First-principles data

| Formula | Case | Method | Remark | Result |
|---|---|---|---|---|
| amorphous InGaZnO4 with 6.9 OH/nm² | band of the antisymmetric deformation of CH3 bonded to C (2 modes per cell) at the reacting site after the step O-H* + ZnEt2 → O-ZnEt* + C2H6, cell area 1.2 nm² | DFT (PBEsol) | not checked against measurements; one small patch, and a learned potential made the glass; the product may have lower forms | per-cell infrared absorption intensity for light polarized normal to the surface 2.3 km/mol |
| Ge(100)-(2×1), with one H on each dimer atom | band of the Ge-H stretch of GeH bonded to three Ge (one mode per cell) at the reacting site before the step Ge-H* + Hf(NEtMe)4 → Ge-NEtMe* + HfH(NEtMe)3, 1.3 nm² cell | DFT (PBEsol) | not checked against measurements; rough, from few k-points | sum of the two in-plane components of the infrared intensity per cell 38 km/mol |
| amorphous SiO2 with 4.1 OH/nm² | band of the rock of CH3 bonded to C (mixed with the N-C stretch of CH2 bonded to C and N; C-C stretch of CH3 bonded to C; the lower in wavenumber of 2 such; one mode per cell) at the reacting site before the step O-H* + (O)2Hf(NEtMe)2* → (O)3Hf(NEtMe)* + HNEtMe (earlier: Hf(NEtMe)4 binds at O-H and loses NEtMe as HNEtMe, then the grafted group loses NEtMe as HNEtMe to another O-H), cell area 1.5 nm² | DFT (PBEsol) | not checked against measurements; one small patch, and a learned potential made the glass | per-cell infrared absorption intensity for light polarized normal to the surface 18 km/mol |
| bare Mo(110) | band of the antisymmetric stretch of H bonded to Mo and Si (mixed with the symmetric stretch of H bonded to Mo and Si; one mode per cell) at the reacting site after the step SiH2Cl* → SiH2* + Cl* (earlier: SiH2Cl2 dissociates at its bond to Cl), 1.1 nm² cell | r2SCAN+rVV10 | not checked against measurements; the product may have lower forms | per-cell infrared absorption intensity for light polarized normal to the surface 0.7 km/mol |